MgYAl4 (space group Immm) was studied in PBEsol (remark: without LO-TO splitting), where its maximum zone-center phonon frequency (no LO-TO splitting) equals 339 1/cm.

SrCaZrPbO6 (space group R3) (+1.6% uniaxial strain along [1-100]) was studied in MACE-MPA-0 (machine-learned potential), where its mean atomic volume equals 14.7 Å3/atom.

Within PBEsol+D3, MgHgCdS3 (space group Imm2, No. 44) is found to have a conduction-band effective mass of 0.12 m₀.

Within PBEsol, InGaAlN3 (space group P3m1, No. 156) is found to have a conduction-band effective mass of 0.13 m₀.

Within GW (G₀W₀@r2SCAN), HgGa2Se4 (space group P-42m, No. 111) is found to have a computed lowest direct band-gap energy E_dir of 1.766 eV. When HgGa2Se4 (thiogallate, I-4) is measured, the smallest direct gap is 1.95 eV (300 K, optical).

Within PBEsol, NaAlI4 (space group I-4, No. 82) (lattice parameters set to CuAlI4 values) is found to have a computed lowest direct band-gap energy E_dir of 3.383 eV.

Ca2AuSb (space group P4/mmm) was studied in PBEsol, where its bulk resistivity × MFP, directional mean equals 22.83 10⁻¹⁶ Ω m², its ρλ perpendicular to the c-axis equals 46.15 10⁻¹⁶ Ω m², its ρλ product along [001] equals 11.35 10⁻¹⁶ Ω m², its νH equals 0.312, its longitudinal wave velocity of the polycrystalline aggregate equals 3.482 km/s and its polycrystalline transverse sound velocity equals 1.819 km/s.

MnCo2Pb (space group Fm-3m, No. 225) was studied in PET-OMat-S (machine-learned potential), where its K0 equals 138 GPa.

MgCdZnSe2S (space group P1, No. 1) was studied in PBEsol, where its conduction-band effective mass equals 0.14 m₀.

ordered Ba0.75Ca0.25 (space group P4/mmm, No. 123) was studied in PET-MAD-S 1.6 (machine-learned potential), where its formation energy per atom equals 0.02 eV atom⁻¹.

Within r2SCAN-L, SrLaAuIn (space group F-43m, No. 216) is found to have a formation energy per atom of -0.61 eV atom⁻¹.

Within HISS, HfO2 (space group Pbca, No. 61) is found to have a computed band gap Eg of 6.91 eV. In experiments on HfO2 (phase not stated), the band gap is 5.8 eV (approximate).